At the vdW-DF2 level, B2 Ir1 [No. 59] shows a DOS within ~0.4 eV of EF of 0.278 states/eV per atom. According to DFT (PBEsol), Ba substituting for Rb in RbCuF3 [Cmmm] (1 in 6) has a DOS within ~0.4 eV of EF of 0.362 states/eV per atom. According to DFT-LDA, a neutral vacant N site (next to 3 Nb and 3 Ti) in C2 N2 Nb3 Ti1 [No. 160] (supercell size: 32 atoms, reference: pure elements) (remark: doubtful: it includes the strain energy of another functional's geometry) has a formation energy E_f of 2.32 eV. According to PBEsol+DMFT, Co1 Li2 Mg1 N2 [No. 160] (remark: not the ground state) has a largest local d moment surviving at long times in the paramagnet of 2.781 μB and a largest instantaneous d-shell moment m_inst of 2.822 μB. According to DFT-LDA, a thin film exposing the (100) face of Mg2 Sc1 Sn3 (approximately 9 Å in thickness, {110}-oriented in the parent tetragonal frame, indium in place of the outermost magnesium) has a DOS within ~0.2 eV of EF of 0.535 states/eV per atom. According to DFT (r2SCAN), As1 Ga1 In6 P2 Sb4 [No. 8] has an As–neighbour distance averaged over the 4 closest atoms of 2.625 angstrom and a P–neighbour distance averaged over the 4 closest atoms of 2.584 angstrom. According to r2SCAN+D3(BJ), a neutral Rb interstitial in Rb2CaZn2S4 [C2/m] (36-atom cell, from the pure elements) (remark: doubtful) has a formation energy E_f of 2.41 eV. According to DD-PBE0, In at the Pd position in Ba1 La2 O5 Pd1 [No. 127] (1/4 substitution) has a calculated width of the largest electronic gap close to EF of 2.019 eV, a calculated occupied-unoccupied gap of 2.019 eV, a total spin magnetic moment of the cell of 1 μB and a largest single-site spin moment (m_max) of 0.687 μB. According to DFT (r2SCAN), B4 Fe3 [No. 71] has a DOS within ~0.2 eV of EF of 0.398 states/eV per atom, a spin polarization around the Fermi energy of -35.04 % and a largest single-site spin moment (m_max) of 1.709 μB. According to DFT (r2SCAN), Bi substituting for Se (site 2 of 4) in Zn7S3Se4 [R3m] (1 in 12) has a substitutional energy of 3.33 eV. According to hybrid DFT (HSE06), Co4 Sc5 Sn1 [No. 123] has a calculated electronic band gap of 0.00 eV. According to hybrid DFT (HSE06), Mg1 Pb7 S7 Se1 [No. 8] (remark: doubtful: it includes the strain energy of another functional's geometry) has an alloy formation enthalpy from the C2/m parent compounds MgPb₇Se₈ and MgPb₇S₈ of 2.188 meV per atom. According to DFT (r2SCAN), a thin film exposing the (100) face of Au1 Cu1 Si2 Y1 (t ≈ 10 Å, outermost Au atoms replaced with Pd) has a WF of 4.28 eV. At the r2SCAN+SOC level, the (1 1 0) Ag3 Br2 Cl2 surface [No. 2] (9.2 Å thick film) (remark: doubtful: it includes the strain energy of another functional's geometry) shows an E_surf of 0.22 J/m². According to DFT (r2SCAN), Sr3CaHf4Sb8 [R-3m] has a formation energy from the elements of -0.91 eV/atom. At the DFT (PBEsol) level, a neutral Ga vacancy (4-fold site) in Ca2Ir4ZnGa3 [P-4m2] (30-atom cell) shows a DOS within ~0.4 eV of EF of 0.561 states/eV per atom.